At the DFT (r2SCAN) level, NbNi9Sn2 (P4/mmm, No. 123) shows a formation energy of -0.18 eV per atom. At the DFT (r2SCAN) level, HfNbC2 (R-3m, No. 166) shows a formation energy of -0.88 eV per atom. According to DFT (PBEsol), Bi11NiF36 (C2, No. 5) has a formation energy of -2.31 eV per atom. According to r2SCAN+rVV10, In4Se3S2 (C2/m, No. 12) has a formation energy of -0.65 eV per atom. According to HSE06+D3, Bi14Te13S8 (R3, No. 146) has a formation energy of -0.33 eV per atom. At the DFT (r2SCAN) level, Sc6TcBi2 (P-62m, No. 189) shows a formation energy of -0.56 eV per atom. At the DFT (r2SCAN) level, Ag16Cu8IrO4(PO4)7 (P1) shows a formation energy of -1.12 eV per atom. At the DFT (r2SCAN) level, VMo5 (Cmmm) shows a formation energy of -0.08 eV per atom. According to DFT (r2SCAN), Bi3Pt3O11 (Pn-3, No. 201) has a formation energy of -0.99 eV per atom. According to DFT (PBEsol), ScGe2 (Cmcm) has a formation energy of -0.66 eV per atom. At the r2SCAN+rVV10 level, La4In2O (I4/mmm, No. 139) shows a formation energy of -1.25 eV per atom. At the rev-vdW-DF2 level, silver subfluoride (Ag2F) shows a formation energy of -0.74 eV per atom. Experimentally, Ag2F (P-3m1) has a formation enthalpy of -50.3 kcal/mol, or -0.727 eV/atom. According to r2SCAN+U, CdCo15(CO3)16 (R-3, No. 148) has a formation energy of -1.52 eV per atom. At the r2SCANh level, BaInBi (P3m1) shows a formation energy of -0.80 eV per atom. According to DFT (r2SCAN), Sc3RhSi3 (Pnma) has a formation energy of -1.01 eV per atom. At the hybrid DFT (HSE06) level, CaHfN2 (R-3m, No. 166) shows a formation energy of -1.64 eV per atom.